Zn4S2SeTe (Aem2); PET-OMAD-S (machine-learned potential); ΔH$_{f}$ -0.7 eV per atom